Simulation summary

Ni2 Sr2 Zn15 in R-3m; DFT-r2SCAN; unscreened plasma energy of free electrons: 3.93 eV; least unscreened plasma energy over polarisations: 3.51 eV; lowest plasmon: 12.09 eV; plasmonic quality −ε1/ε2 at 633 nm: 0.59; sunlight absorbed by an opaque piece: 28 %; daylight through a 10 nm film: 21 %
C15H17NO4 in P21; r2SCAN+rVV10; volume: 8.7 Å³ per atom
CsTiVF6 in Imma; r2SCAN+U; quadrupole coupling size (Ti): 39.3 MHz; highest NQR line (Ti): 7.53 MHz; field gradient Vzz (V): -2.27 ×10²¹ V/m²; field gradient's asymmetry (V): 0.42; quadrupole coupling size (V): 2.86 MHz; highest NQR line (V): 0.601 MHz
Ba2 Sb2 Sc1 in Ibam, recoil-free γ-ray resonance absorption by antimony-121; r2SCAN+rVV10; isomer shift against InSb (Sb): 1.33 mm/s; quadrupole coupling (Sb): -3.49 mm/s; field gradient Vzz (Sb): 7.97 ×10²¹ V/m²; field gradient's asymmetry (Sb): 0.24